Computed values

Within r²SCAN, V_O with added H near the a-ZrO2/a-Al2O3 interface (a-ZrO2 side of interface 1, d = 1.8 Å) (remark: one site in one model; the passivant doesn't stay bonded at the defect; its depth differs with its charge; the same calculation in HSE06 missed its lab check) is found to have a thermodynamic transition level ε(+3/+1) relative to the valence band maximum of amorphous ZrO2 of 2.19 eV.